DFT results

Formula	Case	Functional	Remark	Result
interface between a-Zr$_{0.7}$La$_{0.3}$O$_{1.85}$ and Si	-	DFT-r2SCAN	a learned potential made the glass; this method failed its lab check	insulator density 5.411 g/cm³; insulator's optical permittivity 4.270
substitutional Al on the Si site at the PtSi(110)/Si(111) interface	1.3·10¹⁴ at./cm²	DFT-r2SCAN	an idealized interface; this method failed its lab check	segregation energy (from the interior of Si) -1.93 eV; segregation energy (from the interior of PtSi) 0.07 eV; partition energy (inside PtSi less inside Si) -2.00 eV; shift of the electron barrier (doped less clean) 0.06 eV